3R-MoS2 (space group R3m), vanadium substituting for molybdenum
functional: HSE06 hybrid DFT
remark: this method missed its lab check
maximum stable charge state: 0.00 e
lowest value of q among the stable charge states: -1 e

MgZnSe2 (space group P-4m2), As on Mg's site, an ordered alloy
functional: DD-RSH-CAM
maximum stable charge state: 3 e
lowest value of q among the stable charge states: -1 e

tetragonal AlGaSb2 (space group P-4m2), sodium substituting for aluminum, ordered phase of the alloy
functional: DD-RSH-CAM
remark: a further charge may be stable
maximum stable charge state: 0.00 e
lowest value of q among the stable charge states: -2 e

tetragonal AlInP2 (space group P-4m2), sulfur substituting for phosphorus
functional: r²SCAN with HSE06 band edges
remark: a charge may not be stable; a further charge may be stable; this method missed its lab check
maximum stable charge state: 1 e
lowest value of q among the stable charge states: -1 e

Ga7AlAs8 (space group F-43m), interstitial N, an ordered alloy
functional: DD-RSH-CAM
remark: a lower state may be missing; this method missed its lab check
maximum stable charge state: 0.00 e
lowest value of q among the stable charge states: -1 e

cubic MgSe4Zn3 (space group P-43m), boron interstitial defect, ordered phase of the alloy
functional: DD-RSH-CAM
remark: a lower state may be missing; this method missed its lab check
maximum stable charge state: 3 e
lowest value of q among the stable charge states: -1 e

α-Bi2Se3, phosphorus substituting for selenium, Wyckoff 6c, CN = 3 (Bi), d_avg = 2.85 Å
functional: r²SCAN+rVV10 with HSE06 band edges
remark: a further charge may be stable; a charge may not be stable; this method missed its lab check
maximum stable charge state: 5 e
lowest value of q among the stable charge states: -1 e

luzonite AlAs4Ga3 (space group P-43m), chlorine interstitial defect, ordered phase of the alloy
functional: DD-RSH-CAM
remark: a lower state may be missing; this method missed its lab check
maximum stable charge state: 1 e
lowest value of q among the stable charge states: -1 e

HfZrO4 (space group P21), Er on Hf's site, an ordered alloy
functional: DD-RSH-CAM
remark: this method missed its lab check
maximum stable charge state: 1 e
lowest value of q among the stable charge states: -1 e

LiNbO3-type LiO3Ta, niobium substituting for lithium
functional: DD-RSH-CAM
remark: a further charge may be stable
maximum stable charge state: 4 e
lowest value of q among the stable charge states: -2 e

Zn4SeS3 (space group P-43m), Co on Zn's site, an ordered alloy
functional: HSE06 hybrid DFT
remark: this method missed its lab check
maximum stable charge state: 0.00 e
lowest value of q among the stable charge states: -1 e

Al8SbAs7 (space group F-43m), Hf on Al's site, an ordered alloy, on the 16e site with 4 As neighbours at a mean 2.48 Å
functional: HSE06 hybrid DFT
remark: a further charge may be stable; this method missed its lab check
maximum stable charge state: 1 e
lowest value of q among the stable charge states: 0.00 e

Ga3AlP4 (space group P-43m), Ta on Al's site, an ordered alloy
functional: r²SCAN with HSE06 band edges
maximum stable charge state: 2 e

GaSb, iron interstitial defect
functional: DD-RSH-CAM
remark: a lower state may be missing; a further charge may be stable; this method missed its lab check
maximum stable charge state: 2 e
lowest value of q among the stable charge states: 0.00 e

ScAl7N8 (space group Cm), K on Al's site, an ordered alloy, on the 2a site with 4 N neighbours at a mean 1.91 Å
functional: DD-RSH-CAM
remark: a further charge may be stable
maximum stable charge state: 2 e

monoclinic Al7BN8 (space group Cm), platinum interstitial defect, ordered phase of the alloy
functional: HSE06 hybrid DFT
remark: a further charge may be stable; a lower state may be missing; this method missed its lab check
maximum stable charge state: 4 e
lowest value of q among the stable charge states: -2 e

Re adatom on a freestanding 2H-WS2 monolayer
functional: HSE06 hybrid DFT
highest stable charge state: 1 e
smallest stable q (signed): -1 e

rhombohedral BaO3Ti (space group R3m), tantalum substituting for titanium
functional: DD-RSH-CAM
remark: a further charge may be stable; this method missed its lab check
maximum stable charge state: 1 e
lowest value of q among the stable charge states: 0.00 e

cubic Al3As4In (space group P-43m), strontium substituting for indium, ordered phase of the alloy
functional: DD-RSH-CAM
remark: this method missed its lab check
maximum stable charge state: 1 e
lowest value of q among the stable charge states: -1 e

CuAu-ordered AlAs2Ga (space group P-4m2), iodine substituting for arsenic, ordered phase of the alloy
functional: r²SCAN with HSE06 band edges
remark: a further charge may be stable
maximum stable charge state: 2 e
lowest value of q among the stable charge states: 0.00 e

orthorhombic O3PbZr (space group Pbam), lithium substituting for lead, Wyckoff site 4g, coordinated by 4 O atoms, average bond length 2.50 Å
functional: HSE06 hybrid DFT
remark: not checked against measurements
maximum stable charge state: 3 e
lowest value of q among the stable charge states: -1 e

B3 AlP, platinum substituting for aluminum
functional: DD-RSH-CAM
remark: a charge may not be stable
maximum stable charge state: 2 e
lowest value of q among the stable charge states: -2 e

3C-CSi, boron substituting for silicon
functional: DD-RSH-CAM
remark: a further charge may be stable; this method missed its lab check
maximum stable charge state: 0.00 e
lowest value of q among the stable charge states: -1 e

ZnInGaO4 (space group R3m), Ba on Ga's site
functional: HSE06 hybrid DFT
remark: the carriers may be the host's own; a charge may not be stable; a further charge may be stable; not checked against measurements
maximum stable charge state: 1 e

cubic MgSe8Zn7 (space group F-43m), zirconium substituting for zinc, alloy with ordered site occupancy, 4b crystallographic site with 4 adjacent selenium atoms, 2.47 Å away on average
functional: r²SCAN with HSE06 band edges
remark: a further charge may be stable
maximum stable charge state: 2 e
lowest value of q among the stable charge states: 0.00 e

hafnon (HfO4Si), vanadium substituting for hafnium
functional: DD-RSH-CAM
remark: this method missed its lab check
maximum stable charge state: 1 e

cubic AlAs4In3 (space group P-43m), vanadium substituting for aluminum, ordered phase of the alloy
functional: DD-RSH-CAM
remark: this method missed its lab check
maximum stable charge state: 0.00 e
lowest value of q among the stable charge states: -1 e

zinc-blende ZnSe (space group F-43m), interstitial K
functional: DD-RSH-CAM
remark: a lower state may be missing; this method missed its lab check
maximum stable charge state: 1 e
lowest value of q among the stable charge states: 0.00 e

rhombohedral AlLaO3, cobalt substituting for aluminum
functional: HSE06 hybrid DFT
remark: a charge may not be stable; this method missed its lab check
maximum stable charge state: 2 e

wurtzite BeO (space group P63mc), Er on Be's site
functional: HSE06 hybrid DFT
remark: the carriers may be the host's own; this method missed its lab check
maximum stable charge state: 1 e

cubic Dy2O3, arsenic substituting for oxygen
functional: DD-RSH-CAM
remark: the carriers may be the host's own; a charge may not be stable; a further charge may be stable; this method missed its lab check
maximum stable charge state: 7 e

rhombohedral Bi3SbTe6 (space group R-3m), tantalum interstitial defect, ordered phase of the alloy
functional: DD-RSH-CAM
remark: a lower state may be missing; a charge may not be stable; a further charge may be stable; this method missed its lab check
maximum stable charge state: 5 e